Computed values

- platinum(II) sulfide (space group P4_2/m), (001) in-plane biaxial strain of -0.75%: SevenNet-l3i5 (machine-learned potential) softest optical mode frequency at q = 0 (negative if unstable) 67.76 cm⁻¹
- V5Pt (space group Cmmm): DFT-HSE06 softest optical mode frequency at q = 0 (negative if unstable) 142.5 cm⁻¹
- Cs2Na2Mg4SbAs3 (space group I4mm), (001) in-plane biaxial strain of -3.6%: DFT-r2SCAN cell length a 6.189 Å, c lattice constant 18.38 Å, volumetric mass density 3.564 g/cc, mean NN distance 2.922 Å, shortest center-to-vertex distance in the Mg coordination polyhedron 2.638 Å, longest center-to-vertex distance in the Mg coordination polyhedron 3.299 Å
- Ta3Pd2 (space group I4/mmm): DFT-PBEsol softest optical mode frequency at q = 0 (negative if unstable) 102.7 cm⁻¹, ρab (phonon-limited, 300 K) 15.76 μΩ-cm, e-ph resistivity at 300 K (I ∥ c) 37.04 μΩ-cm, electron-phonon coupling constant λ 0.494, conduction-electron mean free path at 300 K 5.760 nm
- Sc2GaN3 (space group Pmmm): DFT-PBEsol softest optical mode frequency at q = 0 (negative if unstable) -81.16 cm⁻¹
- YSO (space group Cmce): SevenNet-l3i5 (machine-learned potential) E_f -2.60 eV/atom
- Ca6NiPd2In3 (space group Cmmm): DFT-HSE06 theoretical bandgap 0.00 eV
- Li2GaAlSe2S2 (space group C2), on the lattice of Li2InAlSe2S2: DFT-HSE06 theoretical bandgap 2.87 eV
- Ca6Se3Te2S (space group C2/m): DFT-PBEsol (remark: doubtful) average electron effective mass 0.37 m_0
- MgCd3HgTe5 (space group R3m): DFT-PBEsol average electron effective mass 0.04 m_0
- Zn5Se3STe (space group Cm), -1% biaxial strain in the (001) plane: DFT-r2SCAN cell length a 20.74 Å, unit-cell parameter b 3.994 Å, c lattice constant 5.747 Å, volumetric mass density 5.241 g/cc, mean NN distance 2.419 Å, shortest center-to-vertex distance in the S coordination polyhedron 2.338 Å
- MgPdO3 (space group P6_322): r2SCAN+D3(BJ) (remark: without LO-TO splitting) top zone-centre optical mode 622 cm⁻¹
- ZnInGaSe2STe (space group P1): AM05 (remark: doubtful: it includes the strain energy of another functional's geometry) mixing energy relative to ZnInGaSe3Te and ZnInGaS3Te in the P1 structure 1.736 meV/atom
- HfSnS2 (space group R-3m): DFT (LDA) theoretical bandgap 0.00 eV
- CaCdSn2P4 (space group I-4): WC (remark: doubtful: it includes the strain energy of another functional's geometry) E_f -0.25 eV/atom
- B7NP6 (space group I-4m2), -2.4% strain applied along the [001] axis: DFT-r2SCAN softest optical mode frequency at q = 0 (negative if unstable) -135.2 cm⁻¹